Calculations on the neutral phosphorus vacancy (site 3 of 5) in Ba₂P₇Br [P2₁/m] (40-atom cell, from the pure elements) with SevenNet-l3i5 (machine-learned potential) yield an E_f of 1.4 eV. Calculations on a neutral Mg-on-Ga antisite (5-fold site) in Sr2Mg4InGa3 [P-4m2] (30-atom cell, from the pure elements) with DFT (PBEsol) yield an E_f of 1.1 eV. Calculations on aluminum at the cobalt position in MnFe₂Co₂Ni₇ [P4/mmm] (1 in 8) with r2SCAN meta-GGA (remark: doubtful: it includes the strain energy of another functional's geometry) yield a substitution energy of -1.0 eV. Calculations on tellurium at the copper position in stannite-type CZTSe (1 in 8) with SevenNet-0 (machine-learned potential) yield a substitution energy of 1.3 eV. Calculations on matlockite-type gadolinium oxychloride (100) (9.7 Å film) with PBEsol+D3(BJ)+U (remark: doubtful: it includes the strain energy of another functional's geometry) yield a surface energy γ of 1.2 J/m^2. With PBEsol+DMFT, we obtain for Ti6PtGe2 [P-62m] a largest screened d-shell local moment in the paramagnetic phase of 0.229 Bohr magnetons and a largest instantaneous d-electron local moment of 1.664 Bohr magnetons. Calculations on aluminum at the mercury position in BeHgS₂ [P-4m2] (1 in 8) with r2SCAN meta-GGA yield a unit-cell parameter a of 3.699 Å, a c lattice constant of 5.665 Å, a mean dopant–neighbour distance over the 4 closest atoms of 2.289 Å and a ΔV/V (per-atom volumes) of -0.553 %. Calculations on a (001) film of Ni₂Al₅ (about 10 Å thick, with Ti for the outermost Al) with DFT (PBEsol) yield an average distance from each atom to its closest neighbor of 2.382 Å, a thickness between the outermost atoms of 8.583 Å and a separation between a replacement atom and the closest atom in the rest of the thin film of 2.372 Å. Calculations on Ta2Se [P4/nmm] with r2SCAN meta-GGA yield a DOS near EF (about ±0.4 eV) of 0.563 states/eV per atom. Calculations on the (10-11) surface of RuRh4 [R-3m] (9.2 Å film) with HSE06 hybrid DFT (remark: doubtful: it includes the strain energy of another functional's geometry) yield a surface energy γ of 2.7 J/m^2. With HSE06 hybrid DFT, we obtain for the (001) surface of Pd6Au5Ag [P2/m] (6.9 Å film) a calculated band gap of 0.0 eV. Calculations on Tl₃Cd₂I₇ (010) [Pbam] (22.1 Å film) with r2SCAN meta-GGA yield an electron affinity χ of 3.7 eV. Calculations on WFe₂Al (110) [P4/mmm] (16.1 Å film) with optB86b-vdW yield an electron work function of 4.9 eV. Calculations on VMoAs₄ (010) [Cm] (9.8 Å film) with HSE06 hybrid DFT (remark: doubtful: it includes the strain energy of another functional's geometry) yield a surface energy γ of 1.5 J/m^2. Calculations on V₄CuTe₈ (001) [F-43m] (16.1 Å film) with DFT (PBEsol) yield a surface energy γ of 0.4 J/m^2. With vdW-DF2, we obtain for a sheet of HfTeSe₄ [P2/m] (1 layer) an orientationally averaged effective hole mass (harmonic average) of 0.252 m₀.